Calculated properties

- bare W(110), reaction Hf(NMe2)4 → Hf(NMe2)3* + NMe2* (Hf(NMe2)4 = tetrakis(dimethylamido)hafnium) at a full inhibitor layer of ethanethiol (bound by EtSH → C2H5S* + ½ H2; 6.1 per nm²), less one molecule per cell,, 1.48 nm² cell, gas at 10 Pa: transition-state theory on r2SCAN+rVV10 (remark: not checked against measurements; an unconfirmed saddle; with estimated vibrations) log10 of the first-order pre-exponential factor for reaction of the adsorbed species in s⁻¹ at 250 °C 8.2, log10[k(250 °C)/s⁻¹] for the adsorbed precursor state reacting -11.0
- amorphous HfO2 with 6.7×10¹⁴ OH/cm², reaction O-H* + RuCpEt(CO)2 → O-Ru(C5H5)(CO)2* + C2H6 (RuCpEt(CO)2 = dicarbonyl(cyclopentadienyl)(ethyl)ruthenium), 1.19 nm² slab cell, gas phase at 10 Pa: transition-state theory on r2SCAN+rVV10 (remark: this method missed its lab check on sticking probabilities; one patch of a glass that a learned potential made; with estimated vibrations) log10 of the first-order pre-exponential factor for reaction of the adsorbed species in s⁻¹ at 250 °C 12.4, log10[k(250 °C)/s⁻¹] for the adsorbed precursor state reacting -3.3
- amorphous Si3N4, surface groups: 4.3 NH2/nm² + 4.3 NH/nm², reaction Mo(CO)6 → MoC6O6(NH2)* (in which the surface's Si-N bond parts, with what it took from the surface in brackets) at a full inhibitor layer of trichloro(propyl)silane (bound by Si(nPr)Cl3 + H* → SiC3H7Cl2* + HCl; 2.6 per nm²), less one molecule per cell,, 1.16 nm² slab cell, gas phase at 10 Pa: transition-state theory on r2SCAN+rVV10 (remark: not checked against measurements; from a constrained structure, not a true saddle; its edge-sharing tetrahedra may be unusually reactive; one patch of a glass that a learned potential made; the slab has a lower form; with estimated vibrations) log10 of the first-order pre-exponential factor for reaction of the adsorbed species in s⁻¹ at 250 °C 12.2, log10[k(250 °C)/s⁻¹] for the adsorbed precursor state reacting -7.8
- amorphous SiO2 with 4.1 OH per nm², reaction O-H* + HfCp2Me2 → O-Hf(C5H5)2Me* + CH4 (HfCp2Me2 = bis(cyclopentadienyl)dimethylhafnium) at a full inhibitor layer of butylphosphonic acid (bound by BuPO3H2 + OH* → PC4H10O3* + H2O; 3.4 per nm²), less one molecule per cell,, 1.45 nm² cell, gas at 10 Pa: transition-state theory on r2SCAN+rVV10 (remark: not checked against measurements; a higher saddle may lie on the way; one patch of a glass that a learned potential made; the slab has a lower form; with estimated vibrations) log10 of the first-order pre-exponential factor for reaction of the adsorbed species in s⁻¹ at 250 °C 10.4, log10[k(250 °C)/s⁻¹] for the adsorbed precursor state reacting 2.7
- bare Ru(0001), reaction [C6H17N2Si]* + HfCp(NMe2)3 → NMe2* + [C6H17N2Si]Hf(C5H5)(NMe2)2* (HfCp(NMe2)3 = (cyclopentadienyl)tris(dimethylamido)hafnium) at a full inhibitor layer of bis(dimethylamino)dimethylsilane (bound by SiMe2(NMe2)2 → SiC6H17N2* + ½ H2; 1.9 per nm²), 1.57 nm² cell, gas at 10 Pa: transition-state theory on r2SCAN+rVV10 (remark: not checked against measurements; a structure isn't fully relaxed; from a constrained structure, not a true saddle; with estimated vibrations) log10 of the first-order pre-exponential factor for reaction of the adsorbed species in s⁻¹ at 250 °C 8.4, log10[k(250 °C)/s⁻¹] for the adsorbed precursor state reacting -21.5
- amorphous Al2O3 with 7.2×10¹⁴ OH/cm², reaction [C5HF6O2]* + MoO2Cl2 → Cl* + [C5HF6O2]MoO2Cl at a full inhibitor layer of hexafluoroacetylacetone (enol) (bound by Hhfac + OH* → C5HO2F6* + H2O; 2.7 per nm²), less one molecule per cell,, 1.11 nm² slab cell, gas phase at 10 Pa: transition-state theory on r2SCAN+rVV10 (remark: not checked against measurements; from a constrained structure, not a true saddle; one patch of a glass that a learned potential made; the constraint may raise the top; the products lie above the transition state; the slab has a lower form; with estimated vibrations) log10 of the first-order pre-exponential factor for reaction of the adsorbed species in s⁻¹ at 400 °C 13.2, log10[k(400 °C)/s⁻¹] for the adsorbed precursor state reacting 3.2
- bare cobalt(0001), reaction Hf(NMe2)4 → Hf(NMe2)3* + NMe2* (Hf(NMe2)4 = tetrakis(dimethylamido)hafnium) at a full inhibitor layer of ethanol (bound by EtOH → C2H5O* + ½ H2; 5.4 per nm²), less one molecule per cell,, 1.47 nm² slab cell, gas phase at 10 Pa: transition-state theory on r2SCAN+rVV10 (remark: not checked against measurements; an unconfirmed saddle; the reference layer relaxed to a lower form; with estimated vibrations) log10 of the first-order pre-exponential factor for reaction of the adsorbed species in s⁻¹ at 250 °C 9.9, log10[k(250 °C)/s⁻¹] for the adsorbed precursor state reacting -10.8